DFT results

formula, space group, theory, result
Zr2Fe2Ge2C, C2/m, r2SCAN, formation energy per atom -0.53 eV per atom
TiGeO3, R-3, r2SCAN, energy separation to the next conduction band at the CBM 0.44 eV; smallest separation ΔE_min to the next band for near-edge hole states 2.01 eV; smallest principal effective mass of holes 0.53 m_0; hole effective mass in the heaviest direction 0.91 m_0; magnitude of the exchange splitting of the valence band edge 0.00 eV; VB1–VB2 splitting at the VBM 2.28 eV
NbBr4Cl, P-1, r2SCAN+rVV10, B_0 13 GPa
Y2Co2O7, Fd-3m, r2SCAN, elastic shear modulus 96 GPa; tensile modulus 250 GPa
MgGa2SiN4, Pmn2_1, HSE06, mean atomic volume 11.0 Å^3/atom
In2Ge2O7, Fd-3m, r2SCAN, B_0 229 GPa
Pd13Ga2, P-1, r2SCAN, formation energy per atom -0.26 eV per atom
Ta2PdS6, C2/m, rev-vdW-DF2, total magnetic moment per atom 0.00 Bohr magnetons per atom